Simulation summary

Crystal & Space group & Functional & Result \\
\hline
LaZn₃Ga₃ & P2₁/m, No. 11 & r2SCAN & formation energy from the elements -0.37 eV per atom \\
Cs₂MoI₆ & Fm3̄m, No. 225 & r²SCAN+U+rVV10 & magnitude of the Mo spin magnetic moment with spin-orbit coupling 2.50 μ_B \\
MoSb2Se & P21/c & r2SCAN & ε2 at 3 eV excluding the intraband (Drude) term 20; ε2 at 5 eV excluding the intraband (Drude) term 11 \\
BaTaSe₃ & P6₃/mmc, No. 194 & HSE06 & calculated band gap 0.00 eV \\
YMgAu₂Ga₂ & P3̄m1, No. 164 & r2SCAN & mean atomic volume 19.2 Å^3/atom \\
LaCuPuS₄ & P1̄, No. 2 & r2SCAN & conduction-band effective mass 11.00 mₑ \\
CaCeI₆ & C2/c, No. 15 & r²SCAN+rVV10 & formation energy from the elements -1.48 eV per atom \\
Hg2BrF & Cm & r²SCAN+rVV10 & hole density-of-states effective mass 1.1 mₑ; effective density of states for holes at T = 300 K 3e+19 cm⁻³; energy offset between the first and second valence bands 0.80 eV \\
Na₄Pu₃SbS₈ & R3̄m, No. 166 & r²SCAN shifted to the HSE06 gap & calculated onset–gap separation (E_onset − E_gap) 0.33 eV; E_onset (direct absorption, α = 10/μm) 3.01 eV; direct optical absorption coefficient α at λ = 589 nm 0.00 per μm; ideal PCE at 0.5 μm absorber thickness (direct transitions only) 8.8 % \\
pseudo-hollandite TlCr₅S₈ & - & r²SCAN shifted to the HSE06 gap & 589 nm refractive index along an indicatrix axis inclined at 26° to a 3.32; n (λ = 589 nm, E at 41° to c) 3.44; refractive index for 589 nm light polarised parallel to the b-axis 3.54 \\
Y₈Ag₂Ga & C2/m, No. 12 & r2SCAN & 11 component of the elastic stiffness tensor in Voigt notation 89.8 GPa; 12 component of the elastic stiffness tensor in Voigt notation 30.6 GPa; 13 component of the elastic stiffness tensor in Voigt notation 38.6 GPa; 22 component of the elastic stiffness tensor in Voigt notation 94.5 GPa; 23 component of the elastic stiffness tensor in Voigt notation 36.8 GPa; 33 component of the elastic stiffness tensor in Voigt notation 83.5 GPa \\
Mn₂Co₄GaGe & R3̄m, No. 166 & r2SCAN & average Bader volume of Mn 10.1 Å^3; average Bader volume of Co 11.7 Å^3; average Bader volume of Ga 11.6 Å^3; average Bader volume of Ge 13.1 Å^3 \\